Simulation summary

1. ScPd2AgGa2 (space group P-3m1), (11-20) surface, 8.8 Å film: r2SCAN+D3(BJ) surface formation energy 1.67 J/m2
2. K2NbCl6 (potassium hexachloroniobate(IV)) (space group P-3m1), (10-10) slab, thickness t = 11.9 Å: r2SCAN+SOC surface formation energy 0.12 J/m2
3. SrCuTaS4 (space group P21/m), (110) surface, 9.2 Å film: DFT (PBEsol) surface formation energy 0.34 J/m2
4. Gd2AgZn (space group P4/mmm), (110) slab, thickness t = 7.6 Å: r2SCAN meta-GGA (remark: doubtful: it includes the strain energy of another functional's geometry) surface formation energy 1.06 J/m2